First-principles data

With LDA, we obtain for NaLi7O4 (space group P-43m) an E_f of -1.96 eV per atom.

With PET-OMat-S+D3(BJ) (machine-learned potential), we obtain for Co2SbAsS2 (space group P21) an E_f of -0.52 eV per atom.

With PBE, we obtain for CaEu (space group P6̄m2, no. 187) an E_f of 0.00 eV per atom.

When GeTe (R3m) is measured, the formation enthalpy is -33.5 kJ/mol. With PW91, we obtain for GeTe (space group P6₃/mmc, no. 194) (remark: doubtful: it includes the strain energy of another functional's geometry) an E_f of -0.01 eV per atom.

Calculations on chalcopyrite MgGeP₂ with vdW-DF-cx yield an E_f of -0.28 eV per atom.

Measurements on InP (F-43m) find a formation enthalpy of -88.7 kJ/mol (298 K). With PBEsol, we obtain for wurtzite InP (space group P63mc) an E_f of -0.22 eV per atom.

Calculations on Na5Cl3Br2 (space group C2/m) with PET-MAD-S 1.6 (machine-learned potential) yield an E_f of -2.02 eV per atom.

With PBE, we obtain for ZrSi3O8 (space group P2/m) an E_f of -2.60 eV per atom.

With optB88-vdW, we obtain for ScYO₃ (space group C2/m, no. 12) an E_f of -3.89 eV per atom.

Calculations on SnGeSi₆O₁₆ (space group C2, no. 5) with r2SCAN (remark: doubtful: it includes the strain energy of another functional's geometry) yield an E_f of -2.68 eV per atom.

With PBE, we obtain for phi-AgIn2 (space group I4/mcm) an E_f of -0.03 eV per atom.

With rSCAN, we obtain for ScIn₂GaAl₂N₆ (space group Cm, no. 8) (remark: doubtful: it includes the strain energy of another functional's geometry) an E_f of -0.93 eV per atom.

Calculations on Ge2Si3 (space group C2/m) with LDA (remark: doubtful: it includes the strain energy of another functional's geometry) yield an E_f of 0.02 eV per atom.

Calculations on Mg₂AuCd (space group Fm3̄m, no. 225) with PBEsol yield an E_f of -0.36 eV per atom.

Calculations on BaSrHfTiO6 (space group I-4) with SevenNet-0 (machine-learned potential) yield an E_f of -3.28 eV per atom.

With LDA, we obtain for In₄GaB₃Al₂Sb₁₀ (space group C2, no. 5) (remark: doubtful: it includes the strain energy of another functional's geometry) an E_f of 0.16 eV per atom.